Computed values

* C (space group Fd-3m), interstitial Co: r2SCAN with HSE06 band edges (remark: a lower state may be missing; a further charge may be stable) q_max (stable charge states) 1 e, lowest stable defect charge state -1 e
* InAl7N8 (space group Cm), Hf on the In site (HfIn), ordered phase of the alloy: DFT-HSE06 (remark: a further charge may be stable; this method missed its lab check) q_max (stable charge states) 1 e, lowest stable defect charge state 0.00 e
* hexagonal CdSe, Ni interstitial defect (Ni_i): DD-RSH-CAM (remark: a lower state may be missing; a further charge may be stable; this method missed its lab check) q_max (stable charge states) 2 e, lowest stable defect charge state 0.00 e
* cubic Y2O3 (space group Ia-3), interstitial Cl: DFT-HSE06 (remark: a lower state may be missing; the guest may have taken a host atom's site; a further charge may be stable; this method missed its lab check) q_max (stable charge states) 1 e, lowest stable defect charge state -1 e
* gamma-InSe (space group R3m), Ge on Se's site, on the 3a site with 3 In neighbours at a mean 2.65 Å: DFT-HSE06 (remark: a further charge may be stable) q_max (stable charge states) 0.00 e
* GaAl7N8 (space group Cm), Ru on the Al site (RuAl), chemically ordered alloy, 4b site, 4 N neighbors, mean bond length 1.89 Å: DFT-HSE06 q_max (stable charge states) 2 e, lowest stable defect charge state -2 e
* 4H-SiC, Cd on the Si site (CdSi), substitutional site 2b, coordination number 4 with C ligands, mean bond length at the site 1.89 Å: DFT-HSE06 q_max (stable charge states) 1 e, lowest stable defect charge state -2 e
* alpha-GeTe, Ag interstitial defect (Ag_i): DFT-HSE06 (remark: a lower state may be missing; this method missed its lab check) q_max (stable charge states) 1 e, lowest stable defect charge state -1 e
* zinc-blende GeSi (space group F-43m), I on Ge's site: DFT-HSE06 q_max (stable charge states) 2 e
* ZnInGaO4 (space group R3m), Pt interstitial defect (Pt_i): r2SCAN with HSE06 band edges (remark: a further charge may be stable; a lower state may be missing) q_max (stable charge states) 4 e, lowest stable defect charge state 2 e
* zinc-blende GaAs (space group F-43m), Zr on the Ga site (ZrGa): DFT-HSE06 (remark: this method missed its lab check) q_max (stable charge states) 1 e, lowest stable defect charge state 0.00 e
* PbZrO3 (space group Pbam), Sn on Pb's site, on the 4g site with 4 O neighbours at a mean 2.50 Å: r2SCAN with HSE06 band edges q_max (stable charge states) 2 e
* In4AsP3 (space group P-43m), Ru interstitial defect (Ru_i), ordered phase of the alloy: r2SCAN+rVV10 with HSE06 band edges (remark: a lower state may be missing; a further charge may be stable) q_max (stable charge states) 2 e, lowest stable defect charge state 0.00 e
* CaF2 (space group Fm-3m), Zn on Ca's site: r2SCAN with HSE06 band edges (remark: a further charge may be stable) q_max (stable charge states) 0.00 e, lowest stable defect charge state -2 e
* 2H-WSe2 (space group P63/mmc), interstitial Cu: DD-RSH-CAM (remark: a lower state may be missing; a further charge may be stable; this method missed its lab check) q_max (stable charge states) 1 e, lowest stable defect charge state 0.00 e
* c-BN, Mg interstitial defect (Mg_i): DFT-HSE06 (remark: a further charge may be stable; a lower state may be missing; this method missed its lab check) q_max (stable charge states) 2 e, lowest stable defect charge state 0.00 e